DFT results

tetragonal RbRh$_2$BiSb in I4mm was studied in PBE, where its enthalpy of formation equals -0.35 eV per atom.
Within r2SCAN+rVV10, RbCaSb in P4/nmm is found to have a mass per unit volume of 3.40 g/cm³, a decomposition energy ΔE$_d$ (compound minus competing phases) of -85 meV per atom and a cohesion energy of 2.94 eV per atom.
ReAlSi in Pnma was studied in r2SCAN, where its magnetic moment equals 0.00 μB per atom.
Within RPBE, the (001) surface of Sm4Mg3Co2 in P2/m is found to have a DFT-RPBE adsorption energy E$_{ads}$ of H of -0.57 eV, a CH$_3$ adsorption energy (RPBE) of 0.74 eV and a relative adsorption energy E$_{ad}$(H) − E$_{ad}$(CH$_3$) at the RPBE level of -1.31 eV.
a (110)-oriented monoclinic Sr$_2$LuTaO$_6$ surface in C2/m (against: SiC) was studied in r2SCAN, where its semilocal IP equals 5.00 eV and its electron affinity χ from a semilocal functional equals 0.87 eV.
hexagonal Y$_2$Al$_5$C$_5$ in P$\bar{6}$m2 was studied in r2SCAN, where its magnetic moment equals 0.00 μB per atom.
orthorhombic K$_2$BeZnP$_2$ in Pmmn was studied in r2SCAN+rVV10, where its magnetic moment equals 0.00 μB per atom.
Within r2SCAN+rVV10, orthorhombic RbLuZnTe$_3$ in Cmcm is found to have an enthalpy of formation of -1.23 eV per atom.
cubic PbSnO$_3$ in Fd$\bar{3}$m was studied in r2SCAN, where its enthalpy of formation equals -1.46 eV per atom.
a (01$\bar{1}$2)-oriented trigonal KScSeS surface in P3m1 was studied in band alignment in G0W0 (on r2SCAN's bands), where its IP (G0W0) equals 5.32 eV and its E$_{vac}$ − E$_{CBM}$ (G_0W_0) equals 2.11 eV.
orthorhombic ScNiB$_4$ in Cmmm was studied in PBE, where its magnetic moment equals 0.00 μB per atom.
silicon containing 10^19.23 boron atoms per cm³ and grown at 900 °C was studied in VASP (PBEsol with hybrid band edges), where its log10 of the p-type carrier density in 1/cm³ equals 19.23 and its dopant supersaturation equals -0.0562 eV.
a (111)-oriented cubic ZrCu$_2$Cd surface in Fm$\bar{3}$m was studied in PBE, where its work function Φ equals 4.31 eV.
Within PBE, a (111)-oriented cubic FeSi$_2$ surface in Fm$\bar{3}$m is found to have a specific surface energy of 1.33 J m-2.
Within a fit to the RPA's screening (on r2SCAN's bands), rhombohedral NaMgCl$_3$ in R$\bar{3}$ is found to have a range-separation parameter of 1.28 Å⁻¹.
Within DD-r2SCANH with spin-orbit coupling, MgZnO2 in R-3m is found to have a calculated band gap E$_g$ of 5.97 eV. Experiment gives Mg0.5Zn0.5O (alloy) a band gap of 4.5 eV (film, metastable solid solution).